Computed values

- gas-phase reaction AlH3(PMe3) → AlH3 + PMe3: ωB97M(2)//PBE0-D3(BJ) (remark: this method missed its lab check) bond dissociation enthalpy (BDE) at 298 K 105.2 kJ mol⁻¹
- H⁺-consuming reaction of aqueous [WO₂Cl(OH)₂(H₂O)]⁻ with Cl⁻ yielding [WO₂Cl₂(OH)(H₂O)]⁻ + H₂O: ωB97M-V/C-PCM//B3LYP-D4 with no outer waters and a literature proton hydration energy (remark: not checked against measurements, and ωB97M-V/SMD's mean absolute error on binding constants is 8.1 log units) log K at 25 °C -0.5
- baddeleyite-type HfO₂, O-site P, O site type: 3 × Hf at mean 2.08 Å, spin polarization 0 μB at q = +1 and 1 μB at q = 0: DD-r²SCAN (remark: it has rearranged away from the named sites; a lower electronic state was found; one charge is never the lowest (negative U); the host also self-traps holes; such values missed their lab check) full width at half maximum of the emission band at 0 K for hole capture at charge 0 0.45 eV
- cleavage of the Si-N bond in Si(NHSiH₃)₂(OH)-NHSiH₃ (Si3N4 cluster model) by aqueous HF in the presence of acetic acid, microsolvated by 3 additional H2O, c(preassociated etchant) = 1 mol/L, associative path: LC-ωPBE-D3(BJ)/SMD//B3LYP-D4 (remark: this method missed its lab check) relative Gibbs energy of the pre-reactive complex (25 °C, separated reactants as zero) 18.3 kJ mol⁻¹, Gibbs free energy of the first transition state (Si-F bond formation) relative to the separated reactants at 25 °C 36.9 kJ mol⁻¹, ΔG(separated reactants → intermediate adduct) at 25 °C -6.0 kJ mol⁻¹, Gibbs free energy of TS2 (Si–N bond cleavage) relative to the separated reactants at 25 °C 1.4 kJ mol⁻¹, Gibbs free energy of the product complex relative to the separated reactants at 25 °C -21.9 kJ mol⁻¹
- amorphous In-Ga-Zn-O (In:Ga:Zn = 3:1:1), In atom (bonded to 6 O; 2.65 Å from the defect) at interstitial H (charge +1; as a hydroxyl; nearest metals Zn at 2.5 Å, In at 2.7 Å, Zn at 2.7 Å, In at 2.8 Å and Zn at 2.8 Å): LAK on r²SCAN geometries (remark: such values missed their lab check, which had only other elements; a learned potential made the glass) quadrupole coupling constant C_Q of ¹¹⁵In 141 MHz
- [Cu(OH)(H₂O)₅]2+ cation in aqueous media, octahedral structure, 2S + 1 = 3: B3LYP-D4/C-PCM with no outer waters (remark: a ligand is largely a radical, so the oxidation state is only formal) distance from the most positive H to its bonded O atom 0.973 angstrom, vibrational ZPE 351.8 kJ mol⁻¹, number of atoms directly bonded to the copper atom 6
- NH₃* dissociation to NH₂* + H* on C₆H₆/Mo(110) with 1.7 C₆H₆ species/nm², surface cell area 1.75 nm²: rev-vdW-DF2 (remark: this method missed its lab check on clean surfaces' barriers; any barrier to entering the layer is left out) apparent activation energy relative to the gas-phase reactant -0.20 eV
- gaseous IrCp(C2Me2)(CO), name: (2-butyne)(carbonyl)(cyclopentadienyl)iridium: r²SCAN-D4//ωB97X-D3(BJ) (remark: not checked against measurements) ionisation energy (vertical) 7.19 eV, adiabatic ionization potential 6.80 eV, EA (adiabatic, to the rearranged anion) 0.47 eV, vertical electron detachment energy of the rearranged anion 2.08 eV
- gas-phase dissociative ionization e⁻ + Se(OMe)2 → Se(OMe)⁺ + OCH3 + 2 e⁻: r²SCAN-D4//ωB97X-D3(BJ) (remark: not checked against measurements) thermochemical onset at 0 K 10.89 eV
- OH-terminated amorphous SiO₂ (4.1 OH nm⁻²), reaction [C2H2N3]* + Ru(EtCp)2 → EtCp* + [C2H2N3]Ru(EtCp) (Ru(EtCp)2 = bis(ethylcyclopentadienyl)ruthenium) at a full inhibitor layer of 1,2,4-triazole (bound by triazole + OH* → C2H2N3* + H2O; 3.4 per nm²), less one molecule per cell,, 1.45 nm² supercell: HSE06-D3(BJ)//r²SCAN+rVV10 (remark: not checked against measurements; one patch of a glass that a learned potential made; the by-product is still bonded; the slab has a lower form) ΔE (separated reactants → intermediate with by-product still attached) 1.46 eV
- surface reaction BH₂N(C(CH₃)(NCH(CH₃)₂))(CH(CH₃)₂)(ads) → iPr-amd(ads) + BH₂(ads) on Co(0001), iPr-amd: N,N'-diisopropylacetamidinate: rev-vdW-DF2 (remark: not checked against measurements) reaction energy for separately adsorbed reactants and products 0.72 eV
- gas-phase dissociative electron attachment e⁻ + GaCl2(OSiMe3) → GaCl(OSiMe3) + Cl⁻: r²SCAN-D4//ωB97X-D3(BJ) (remark: not checked against measurements) thermochemical onset at 0 K 0.62 eV
- otherwise bare Si(001)-(2×1), reaction H* + H* → H2(g) (recombinative desorption) at neighbouring atoms of two dimers in one row (Si-H and Si-H), 2.36 nm² surface cell: transition-state theory on HSE06-D3(BJ)//r²SCAN+rVV10 (remark: r2SCAN+rVV10 missed its lab check on barriers; a bare dimer is flat rather than buckled in some state; the reference surface relaxed to a lower form) decadic logarithm of the kinetic constant for passing over the barrier, k in s⁻¹, at 400 °C -2.3, decadic logarithm of the kinetic constant for passing over the barrier, k in s⁻¹, at 600 °C 1.4, decadic logarithm of the kinetic constant for passing over the barrier, k in s⁻¹, at 800 °C 3.8, decadic logarithm of the kinetic constant for passing over the barrier, k in s⁻¹, at 1000 °C 5.4
- reaction Ti(CH3CH(CH3)O)4(g) + 5/2 [AlH(CH3)2]2(g) → TiAl(s) + 4 Al(CH3CH(CH3)O)(CH3)2(g) + 3/2 H2(g) + 2 CH4(g): rev-vdW-DF2 (remark: this method missed its lab check, putting depositions too far uphill) reaction energy (electronic) 0.26 eV, reaction free energy at 200 °C with each gas at 1 bar -2.44 eV, reaction free energy at 300 °C with each gas at 1 bar -3.00 eV, reaction free energy at 400 °C with each gas at 1 bar -3.55 eV
- host O atom near the interface of a-HfO₂ on a-In₃GaZn₂O₈, 3.4 Å into the amorphous HfO2 from interface 1, total charge +1, reaction: among the atoms of O-H, a step that breaks O-H and forms Zn-O and O-H: HSE06 (remark: one path at one site in one model; not checked against measurements) energy change of the reaction (products minus reactants) -0.01 eV
- freestanding ZrO₂ membrane with (101) faces and 8 cation layers, derived from the polar oIII polymorph (Pca2_1), polar axis c, in-plane lattice relaxed, with areas as cut, with 1 × (OH⁻ added on the positive face and H⁺ added on the negative face) per 37 Å² cell: r²SCAN+rVV10 (remark: not checked against measurements) cation layer 1 effective coordination number (layers numbered from the +P face) 5.3, cation layer 2 effective coordination number (layers numbered from the +P face) 6.9, cation layer 3 effective coordination number (layers numbered from the +P face) 6.9, cation layer 4 effective coordination number (layers numbered from the +P face) 6.7, cation layer 5 effective coordination number (layers numbered from the +P face) 6.7, cation layer 6 effective coordination number (layers numbered from the +P face) 6.8